Calculated properties

We ran r²SCAN+rVV10 on Ba2P7Cl [P21/m] and found that its density is 3.47 g/cm³, its energy above competing phases is -12 meV/atom and its cohesive energy is 4.06 eV/atom.
We ran r²SCAN+rVV10 on cubic PdInSb [#216] and found that its density is 8.52 g/cm³, its cohesive energy is 3.69 eV/atom and its states at Fermi level is 0.315 per eV per atom.
When monoclinic Sb₃S₄Cl [#4] is calculated with r²SCAN+rVV10, the density is 4.30 g/cm³, the energy above competing phases is 9 meV/atom and the cohesive energy is 3.20 eV/atom.
We ran r²SCAN+rVV10 on orthorhombic Cs₂SiSb₂ [#72] and found that its density is 4.24 g/cm³, its energy above competing phases is 40 meV/atom and its cohesive energy is 2.85 eV/atom.
We ran r²SCAN+D4 on tetragonal LiCeNSe [#129] and found that its density is 5.67 g/cm³.
When W3Se4S2 [P-6m2] is calculated with rev-vdW-DF2, the density is 6.18 g/cm³ and the energy above competing phases is 35 meV/atom.
We ran r²SCAN+rVV10 on HgI2 [P63mc] and found that its density is 6.29 g/cm³ and its cohesive energy is 1.45 eV/atom. When HgI2 (P42/nmc) is measured, the cohesive energy is 1.31 eV per atom (heats of formation). When HgI2 (α, tetragonal, red, P42/nmc) is measured, the density is 6.36 g/cm³ (293 K).
When orthorhombic Y₂Ru₃Si₅ [#72] is calculated with r²SCAN, the density is 6.37 g/cm³, the energy above competing phases is 8 meV/atom, the cohesive energy is 5.94 eV/atom and the states at Fermi level is 0.16 per eV per atom.
We ran r²SCAN on cubic CaCuH₃ [#221] and found that its density is 3.82 g/cm³, its energy above competing phases is 42 meV/atom, its cohesive energy is 2.96 eV/atom and its states at Fermi level is 0.04 per eV per atom.
When cubic TiTaCu₃As₄ [#215] is calculated with r²SCAN, the density is 6.59 g/cm³, the energy above competing phases is 249 meV/atom, the cohesive energy is 4.15 eV/atom and the states at Fermi level is 0.12 per eV per atom.
When tetragonal Ag₃AuI₄ [#111] is calculated with r²SCAN+D4, the density is 6.84 g/cm³ and the energy above competing phases is 46 meV/atom.
When TlCuTe [P213] is calculated with r²SCAN, the density is 7.87 g/cm³ and the cohesive energy is 2.92 eV/atom.
We ran optB86b-vdW on 1T-NbS₂ and found that its density is 4.57 g/cm³ and its states at Fermi level is 0.586 per eV per atom. Measurements on NbS2 (phase not stated) find a density of 4.4 g/cm³.
When tetragonal RbNaAl₂Te₄ [#97] is calculated with r²SCAN+rVV10, the density is 4.44 g/cm³, the energy above competing phases is 21 meV/atom and the cohesive energy is 3.30 eV/atom.
When cubic SrTl₃ [#221] is calculated with PBEsol, the density is 10.03 g/cm³ and the states at Fermi level is 0.60 per eV per atom.
We ran PBEsol on rhombohedral NaSc₄Se₅ [#160] and found that its density is 4.76 g/cm³ and its states at Fermi level is 0.51 per eV per atom.